First-principles data

At the DFT-HSE06 level, ZrV2C2 in #71 (in the ZrNb2C2 lattice) shows a calculated band gap of 0.00 eV.

According to DFT-HSE06, MgCdZnSe3 in #186 (external pressure of 1.5 GPa) has a calculated band gap of 2.21 eV.

At the DFT-HSE06 level, Sr2La2NiW2O12 in #166 shows a calculated band gap of 3.95 eV.

According to optPBE-vdW, Na2ScAsSe2S2 in #10 has a calculated band gap of 1.29 eV.

At the DFT-HSE06 level, Mn2O3 in R-3 (-3% biaxial strain in the (0001) plane, other dimensions held) shows a calculated band gap of 0.20 eV. When unstrained Mn2O3 (ζ, perovskite, P-1) is measured, the band gap is 0.45 eV (direct).

At the HSE06+D3(BJ) level, C16H15 in P-1 (at 2 GPa) (remark: doubtful: the cell isn't fully relaxed) shows a calculated band gap of 1.75 eV.

At the DFT-HSE06 level, Ru4NiSi5 in #12 shows a calculated band gap of 0.00 eV.

At the DFT-HSE06 level, Cs3TaO4 in #121 shows a calculated band gap of 4.48 eV.

At the HSE03 level, magnesium indium selenide in #82 shows a calculated band gap of 2.16 eV.

According to DFT-HSE06, Zr2Ni4GaSb in #164 (ε_[1-100] = -1%, uniaxial) has a calculated band gap of 0.00 eV.

According to DFT-HSE06, EuHgPb in #186 has a calculated band gap of 0.00 eV.

According to DFT-r2SCAN, MgSnHfO4 in #74 has a calculated band gap of 1.87 eV.

At the r2SCAN+D3(BJ)-ATM+SOC level, LaAu4Ge3 in #123 shows a calculated band gap of 0.00 eV.

According to DFT-HSE06, copper(I) tetracyanoborate in #215 (biaxially strained by +1% in the (110) plane) has a calculated band gap of 4.78 eV.

At the DFT-r2SCAN level, SnGe2SeTe2 in #8 (ε_[010] = +1.5%, uniaxial) shows a calculated band gap of 0.44 eV.

At the mTASK level, Y2Ir6Al3B in #187 shows a calculated band gap of 0.00 eV.

According to DD-r2SCANH, CaPdO3 in P63/mmc has a calculated band gap of 3.33 eV.

According to DFT-HSE06, B11 TiAu (+2% biaxial strain in (001), no Poisson relaxation) has a calculated band gap of 0.00 eV.

According to DFT-PBEsol, Pt2Ir3Al5 in #123 (in the Pt2Ni3Al5 lattice) has a calculated band gap of 0.00 eV.

At the DD-r2SCANH level, C26H26S2 in #2 (external pressure of 3 GPa) shows a calculated band gap of 3.58 eV.

According to PBEsol+DMFT, Sn3VSe3Te5 in #156 (in the Mo3VSe3Te5 lattice) has a calculated band gap of 0.00 eV.

According to DFT-HSE06, ScCrIr6 in #123 has a calculated band gap of 0.00 eV.

At the PBEsol+DMFT level, Ti2FeF9 in #164 shows a calculated band gap of 1.46 eV.

At the DFT-r2SCAN level, Ca4Mg2As2BiSb in #8 (ε = +1% along [001], all other strain components zero) shows a calculated band gap of 1.26 eV.